We ran HSE06 ΔSCF on r2SCAN+rVV10 geometries on a C atom (bonded to 3 H and Al; one of 2 alike) of intact adsorbed AlMe2Cl on OH-covered 4H-SiC (0001) face (one OH per topmost silicon atom) (coverage 1.02 per nm²) (remark: not checked against measurements; an idealized termination) and found that its C 1s core-electron binding energy shift (ΔCEBE) relative to C attached to 3 H and Al in an isolated (CH3)2AlCl molecule is -2.34 eV.
When P on Si's site next to interstitial H in β-Si3N4 [P63/m] (charge +1, spin 1/2, about C1 symmetry, nucleus: N with 3 Si at 1.73 to 1.74 Å, 2.41 Å from the atom with the most spin) is calculated with PBEsol on HSE06 geometries (remark: this charge is never the stable one), the isotropic ¹⁴N hfcc is 3.99 MHz, the b(¹⁴N) in A∥ = a + 2b is 3.00 MHz, the e²Qq/h (¹⁴N) is -2.06 MHz and the spin-up minus spin-down electron count in the atom's Voronoi cell is 0.051 electrons.
When gaseous Pt(acac)2⁻ (anion of: bis(acetylacetonato)platinum) is calculated with ωB97M-V//ωB97X-D3(BJ), the spin degeneracy of the electronic ground state is 2.
When a free-standing (010) slab of monoclinic (P21/c) HfO₂ with 6 cation layers (with 4 H2O taken up on each face per 26 Å² cell) is calculated with one-shot HSE06 on r2SCAN+rVV10 orbitals and geometries (remark: not checked against measurements; some molecules are loosely bound and turn easily; sensitive to the arrangement of H; the k-mesh can miss a band edge), the two-surface average ionization energy (IE) is 6.43 eV, the EA (average of both surfaces) is 0.83 eV and the calculated bandgap energy (counting any surface states) is 5.60 eV.
When a Si dopant on a Mg site (Si_{Mg}) in tetragonal MgF₂ is calculated with DD-RSH-CAM, the closest silicon–fluorine distance, charge state +2 is 1.68 angstrom, the off-center displacement of Si (charge state +2) is 0.00 angstrom, the closest silicon–fluorine distance, charge state 0 is 2.08 angstrom and the off-center displacement of Si (charge state 0) is 0.02 angstrom.
We ran PBE0-D3(BJ) on gaseous SiH3(OH) and found that its molecular dipole is 1.28 D, its HOMO energy, E_HOMO is -8.76 eV, its calculated frontier orbital energy gap is 8.26 eV, its ZPVE is 100.8 kJ/mol, its standard molar entropy at 298 K is 258 J/(mol K) and its harmonic frequency of the mode with the highest IR intensity is 2205 cm⁻¹.
We ran r2SCAN + T-matrix and Boltzmann transport on a Sn dopant on a Zr site (Sn_{Zr}) in monoclinic ZrO₂ [#14] (neutral, 1e20 defects/cm³, axes a < b < c) (remark: this method missed its lab check; the host's anharmonic force constants fit less well than usual) and found that its lattice thermal conductivity κ_lat in the [100] direction at room temperature is 9.65 W/m·K, its lattice thermal conductivity along the b axis at room temperature is 11.2 W/m·K and its lattice contribution to the thermal conductivity normal to both the a and b axes at room temperature is 8.65 W/m·K.
When gaseous AlMe(NCO) (name: (isocyanato)(methyl)aluminium) is calculated with B2GP-PLYP-D3(BJ)//ωB97X-D3(BJ) (remark: not checked against measurements), the ionization energy without geometry relaxation is 7.70 eV, the adiabatic ionization potential is 6.79 eV, the electron affinity (vertical) is 1.09 eV, the electron affinity (adiabatic) is 1.49 eV and the vertical detachment energy of the anion is 1.83 eV.
We ran HSE06-D3(BJ)//r2SCAN+rVV10 on the reaction MoCl5 → MoCl4* + Cl* at a full inhibitor layer of CF3C2H4SH (bound by CF3C2H4SH + OH* → C3H4SF3* + H2O; 2.7 per nm²) on a-Al₂O₃ slab with 7.2 surface OH per nm² (1.11 nm² cell) (remark: not checked against measurements; from a constrained structure, not a true saddle; one patch of a glass that a learned potential made; the slab has a lower form) and found that its apparent activation energy relative to the separated reactants is -0.41 eV, its energy barrier with respect to the adsorbed state is 1.54 eV and its shift of the transition-state energy by the inhibitor, inhibited less uninhibited surface, each at its best site is 1.55 eV.
When gallium-doped wurtzite Al₀.₆₇Sc₀.₃₃N (8.33% of cation sites) ((0001) film at +1% biaxial strain, one quasi-random Al28Sc16Ga4N48 cell, single domain) is calculated with DFT (PBEsol) (remark: not checked against measurements), the stiffness matrix element C11 is 286 GPa, the stiffness matrix element C12 is 143 GPa, the stiffness matrix element C13 is 129 GPa, the stiffness matrix element C33 is 165 GPa and the stiffness matrix element C44 is 101 GPa.
We ran hybrid DFT (HSE06) on interstitial Ir in α-quartz SiO2 [P3221] (net spin 2 μB at charge +1 and 1 μB at charge 0, in a metastable form at charge +1) (remark: such energies were too low in their lab check) and found that its vertical luminescence energy for conduction-band electron capture, initial defect charge +1 is 1.85 eV, its vertical electron photoionization energy of the defect in charge state 0 is 5.60 eV, its vertical emission energy for radiative hole capture at charge state 0 is 2.22 eV and its vertical photoionisation energy for hole release from charge state +1 is 5.97 eV.
When MgAg2Cd [Fm-3m] (r2SCAN structure) is calculated with PBEsol + Boltzmann transport with a constant mean free path (remark: the same calculation in r2SCAN missed its lab check), the apparent Hall density at T = 295 K based on the magnitude of the average RH is 10.7 ×10²² cm⁻³ and the μ_Hall/ℓ (T = 295 K, MFP ℓ in nm) is 0.622 cm² V⁻¹ s⁻¹.
We ran hybrid DFT (HSE06) on a pair made of an O vacancy defect and an interstitial H atom (Vac_{O}–Hᵢ) in beta-Ga₂O₃ [#12] (on the O site with 3 Ga neighbours at a mean 1.91 Å, net spin 1 μB at charge +2 and 0 μB at charge +1, in a metastable form at charge +2) (remark: one charge is never the lowest (negative U); the pair isn't bound at some charges; such values missed their lab check) and found that its ħω_eff, charge state q = +2, along the +2/+1 configuration coordinate is 35 meV, its relaxation energy in charge state +1, from the equilibrium geometry of charge state +2 is 1.45 eV, its HR factor, q = +1, starting at the q = +2 geometry is 34, its ħω_eff, charge state q = +1, along the +2/+1 configuration coordinate is 38 meV and its spectral width of the emission at T = 0 K (e⁻ capture, initial q = +2) is 0.68 eV.
When gaseous Ru(CO)2(NCMe) (name: (acetonitrile)dicarbonylruthenium) is calculated with ωB97M-V//ωB97X-D3(BJ) (remark: not checked against measurements), the electron affinity (adiabatic) is 0.70 eV.
When the Cl + Ge system (two neutral atoms in free space) (lowest electronic state found, the interaction energy over the bare nuclei's repulsion) is calculated with scalar-relativistic r2SCAN (remark: not checked against measurements), the screening function of the repulsive pair potential at 0.5 Å is 0.0682, the screening function of the repulsive pair potential at 0.6 Å is 0.0446, the screening function of the repulsive pair potential at 0.7 Å is 0.0298, the screening function of the repulsive pair potential at 0.8 Å is 0.0210, the screening function of the repulsive pair potential at 0.9 Å is 0.0152 and the screening function of the repulsive pair potential at 1 Å is 0.0111.
When an O atom (bonded to 2 In and 1 Ga; to 2 In and 2 Ga without the defect; 3.57 Å from the defect) at interstitial H (charge +1; as a hydroxyl; nearest metals In at 2.5 Å, In at 2.8 Å, In at 2.9 Å, In at 3.1 Å and In at 3.1 Å) in amorphous In-Ga-Zn oxide (In:Ga:Zn = 3:1:1) is calculated with HSE06 on r2SCAN geometries (remark: such values missed their lab check; a learned potential made the glass), the nuclear quadrupole coupling constant C_Q of ¹⁷O is 4.87 MHz.